First-principles data

When a regular C-C bond with added NH (charge +1; spin moment 1 μB; 0.1 Å into the 4H-SiC from the interface at the Si face (0001) of 4H-SiC; nearest its centre are C at 0.8 Å, N at 0.9 Å and H at 1.3 Å) in a stack of 4H-SiC with SiO₂ films on its polar faces (model 4) is calculated with PBEsol on HSE06 geometries (remark: atoms' shifts narrowly missed their lab check; one small model of the interface; a bond of the stack has broken; the named bond stays whole, and another breaks), the defect-induced C 1s BE shift in the initial-state approximation (one atom, 3.4 Å from the defect center) is 0.50 eV, the defect-induced O 1s BE shift in the initial-state approximation (one atom, 3.4 Å from the defect center) is 0.40 eV, the defect-induced initial-state Si 2p binding-energy shift for one atom 3.6 Å from the defect center (lower-valued of 2 site types at that distance) is 0.54 eV, the defect-induced initial-state Si 2p binding-energy shift for one atom 3.6 Å from the defect center (higher-valued of 2 site types at that distance) is 0.72 eV, the defect-induced O 1s BE shift in the initial-state approximation (one atom, 3.7 Å from the defect center) is 0.73 eV and the defect-induced O 1s BE shift in the initial-state approximation (one atom, 3.8 Å from the defect center) is 0.56 eV.